| Crystal | Space group | System | Functional | Remark | Result |
|---|---|---|---|---|---|
| 4H-SiC | - | titanium–scandium complex (Ti_Si–Sc_Si) | DFT-r2SCAN | - | transition level above valence band (0/-1) 0.18 eV |
| columbite-type ZnV2O6 | - | aluminum substitutional on zinc (Al_Zn) | r²SCAN with HSE06 band edges | further charges may be stable | transition level above valence band (+1/0) 2.97 eV; transition level below conduction band (+1/0) 0.53 eV |
| CaAgP | P-62m | S on P's site, site 2d at 1/3 2/3 0.5 | DFT-HSE06 | - | transition level above valence band (+1/0) 0.15 eV; transition level below conduction band (+1/0) 0.00 eV |
| monoclinic GaNbO4 | C2/m | niobium vacancy (V_Nb) | DFT-HSE06 | further charges may be stable | transition level above valence band (-2/-5) 3.62 eV; transition level below conduction band (-2/-5) 1.50 eV |
| ZnO | - | nitrogen–indium complex (N_O–In_Zn) | DFT-r2SCAN | - | transition level above valence band (+1/0) -0.03 eV |
| cubic Al4SbAs3 | P-43m | arsenic self-interstitial (As_i) | DFT-HSE06 | further charges may be stable | transition level above valence band (+1/-1) 1.00 eV; transition level below conduction band (+1/-1) 0.36 eV |
| orthorhombic BaAl4O7 | Pnma | oxygen self-interstitial (O_i) | DFT-HSE06 | further charges may be stable | transition level above valence band (+1/0) 1.09 eV; transition level below conduction band (+1/0) 4.95 eV; transition level above valence band (0/-2) 2.71 eV; transition level below conduction band (0/-2) 3.32 eV |
| tetragonal BaCuSF | P4/nmm | sulfur vacancy (V_S) | DD-RSH-CAM | further charges may be stable | transition level above valence band (+2/0) 1.41 eV; transition level below conduction band (+2/0) 2.34 eV |